Crystal; Symmetry; System; Theory; Remark; Highest optical phonon frequency at Γ [cm⁻¹]; expt.
Mo2Ag2Cu; I4mm; +1.6% uniaxial strain along [001]; r²SCAN; without LO-TO splitting; 215; -
Ti3Mo4; #166; -; GGA-PBEsol; without LO-TO splitting; 259; -
InAl3P3Bi; #156; P = 3 GPa; GFN1-xTB (tight binding); without LO-TO splitting; 392; -
Pb4As2ClBr; #10; -; GGA-PBEsol; without LO-TO splitting; 164; -
SrMg6In2; #123; -; HSE; without LO-TO splitting; 239; -
K2ThCu2S4; #12; P = 1.5 GPa; PET-OMat-S+D3(BJ) (machine-learned potential); without LO-TO splitting; 318; -
BaCuGa; #187; -; GGA-PBEsol; without LO-TO splitting; 168; -
AuGa; P-6m2; -; GGA-PBEsol; without LO-TO splitting; 157; -
In2Ga5As6Sb; #160; -; r²SCAN; without LO-TO splitting; 271; -
Sc2PbSnO6; R3; -; GGA-PBEsol; without LO-TO splitting; 654; -
Zr2VRh; #123; lattice fixed to that of Ta2VRh; r²SCAN; without LO-TO splitting; 274; -
KHClI; #6; -; r²SCAN; without LO-TO splitting; 2061; -
SnCuS2; #53; -; PET-OMAD-S (machine-learned potential); without LO-TO splitting; 274; -
Cs3As; #225; -; AM05; without LO-TO splitting; 77; -
Ti4NiCu; #123; -; r²SCAN; without LO-TO splitting; 317; -
ZnAl2SnN4; I-4; -; GGA-PBEsol; without LO-TO splitting; 701; -
Pb3Zn2Te5; #119; -; PET-MAD-S 1.6 (machine-learned potential); without LO-TO splitting; 180; -
In2TiF6; #12; shear strain of +1.5% between the [001] and [010] directions; r²SCAN; "doubtful: it relaxed to a cell whose proportions differ from the given one's by over 8%; without LO-TO splitting"; 595; -
L10 VIr; -; shear strain of +5.4% between the [110] and [001] directions; optB88-vdW; without LO-TO splitting; 249; -
Cu4Zr2Se3S3; #8; -1.5% equibiaxial strain in (001); r²SCAN; without LO-TO splitting; 362; -
Rh2O3(II)-type Ga2O3; -; -2% axial strain in the [001] direction; r²SCAN; without LO-TO splitting; 763; unstrained Ga2O3 (β, C2/m): highest zone-centre phonon 772 cm⁻¹ (298 K, Ag(10), highest Raman-active mode)
Ni3Pd; #221; lattice fixed to that of Ni3Fe; EAM (force field); without LO-TO splitting; 327; -
Ta5Pt; #12; +0.75% equibiaxial strain in (100); GGA-PBEsol; without LO-TO splitting; 184; -
SiGe3O8; P-4; +2.4% biaxial strain in the (001) plane; GGA-PBEsol; without LO-TO splitting; 1004; -
AuTaF6; #132; -; GGA-PBEsol; without LO-TO splitting; 673; -
HfFeGa5; P4/mmm; -2.4% uniaxial strain along [100]; GGA-PBEsol; without LO-TO splitting; 324; -
GaAl3N3Sb; #156; -; r2SCAN+rVV10; without LO-TO splitting; 786; -
RbKBaSrCl6; R3; -; GGA-PBEsol; without LO-TO splitting; 222; -
B2 IrAl; -; -; r²SCAN; without LO-TO splitting; 294; -
Ba2HgO2Cl2; #12; -; DFT-LDA; without LO-TO splitting; 603; -
BaAg2Ga2; #139; -; GGA-PBEsol; without LO-TO splitting; 183; -
Be2CdZn2Te5; #119; -; HSEsol; without LO-TO splitting; 493; -